First-principles data

Task: estimate the ωB97M-V/SMD//B3LYP-D4 result for Si-Sn bond breaking by F⁻(aq) in SiGeSn modeled as a SiF3-SnH3 cluster (associative pathway, 3 additional explicit waters, etchant concentration 1 mol/L) (remark: this method missed its lab check; rough, as its top isn't a saddle).
Answer: gas-phase electronic component of the free-energy barrier at 25 °C -70.1 kJ/mol, implicit solvation term in ΔG‡ (25 °C) 41.2 kJ/mol, zero-point energy contribution to the Gibbs free energy of activation at 25 °C 4.9 kJ/mol, finite-temperature enthalpy correction to the Gibbs free energy barrier (without ZPVE) at 25 °C 1.2 kJ/mol and −TΔS‡ at 25 °C 50.9 kJ/mol

Task: estimate the ωB97M-V/SMD//B3LYP-D4 result for the aqueous cleavage of the Si-Si bond of SiH(NH2)2-SiH3 (a cluster model of silicon-rich nitride) by OH⁻ (associative pathway, 3 additional explicit waters, etchant concentration 1 mol/L) (remark: this method missed its lab check).
Answer: gas-phase electronic component of the free-energy barrier at 25 °C -80.3 kJ/mol, implicit solvation term in ΔG‡ (25 °C) 57.0 kJ/mol, zero-point energy contribution to the Gibbs free energy of activation at 25 °C 11.5 kJ/mol, finite-temperature enthalpy correction to the Gibbs free energy barrier (without ZPVE) at 25 °C -3.2 kJ/mol and −TΔS‡ at 25 °C 59.0 kJ/mol

Q: What does ωB97M-V/SMD//B3LYP-D4 give for the aqueous cleavage of the Si-C bond of SiF3-CH3 (a cluster model of a low-k organosilicate) by acid hydrolysis with H3O⁺ (4 further explicit waters, etchant at 1 mol/L, associative path) (remark: this method missed its lab check; probably too high, as the hydronium must stay beside the bond)?
A: The gas-phase electronic component of the free-energy barrier at 25 °C is 157.7 kJ/mol, the implicit solvation term in ΔG‡ (25 °C) is -45.2 kJ/mol, the zero-point energy contribution to the Gibbs free energy of activation at 25 °C is 2.1 kJ/mol, the finite-temperature enthalpy correction to the Gibbs free energy barrier (without ZPVE) at 25 °C is -4.1 kJ/mol and the −TΔS‡ at 25 °C is 60.1 kJ/mol.

Q: What does ωB97M-V/SMD//B3LYP-D4 give for solution-phase Ge–H scission by HF (germanium model cluster GeH(GeH3)2–H, water as solvent) (no further explicit waters, etchant at 1 mol/L, direct path with no adduct) (remark: this method missed its lab check; ωB97M-V's barriers for Ge and SiGe are far above those from measured etch rates)?
A: The gas-phase electronic component of the free-energy barrier at 25 °C is 174.0 kJ/mol, the implicit solvation term in ΔG‡ (25 °C) is -33.9 kJ/mol, the zero-point energy contribution to the Gibbs free energy of activation at 25 °C is -0.2 kJ/mol, the finite-temperature enthalpy correction to the Gibbs free energy barrier (without ZPVE) at 25 °C is -1.1 kJ/mol and the −TΔS‡ at 25 °C is 30.4 kJ/mol.